DFT results

A substitutional gold dopant paired with a manganese interstitial (Au_{Si}–Mn_{i}) in diamond cubic Si [Fd-3m] (charge 0, spin 2, about Cs symmetry, nucleus: Mn with 9 Si at 2.50 to 2.77 Å and 1 Au at 2.54 Å, part of the defect and with the most spin) was studied in DD-PBE0 on HSE06 geometries (remark: sensitive to the k-mesh), where its net spin on the atom (in its Voronoi cell) equals 3.699 electrons.

Hafnium-site vanadium in monoclinic HfO2 (charge -2, spin 3/2, about C1 symmetry, nucleus: V with 6 O at 2.04 to 2.29 Å, part of the defect and with the most spin) was studied in r²SCAN on HSE06 geometries, where its net spin on the atom (in its Voronoi cell) equals 2.635 electrons.

Within DD-PBE0 on HSE06 geometries, silicon-site technetium (Tc_{Si}) in 4H-SiC [P63mc] (4H polytype, charge 0, spin 1/2, on the quasi-cubic site of Si, about C1 symmetry, nucleus: Si with 4 C at 1.87 to 1.89 Å, 3.1 Å from the atom with the most spin) is found to have a net spin on the atom (in its Voronoi cell) of 0.009 electrons.

Zirconium-site iridium (Ir_{Zr}) in monoclinic ZrO2 (charge -2, spin 1/2, about C1 symmetry, nucleus: Ir with 4 O at 1.93 to 2.07 Å and 1 Zr at 2.83 Å, part of the defect and with the most spin) was studied in PBEsol on HSE06 geometries (remark: this charge is never the stable one), where its net spin on the atom (in its Voronoi cell) equals 0.753 electrons.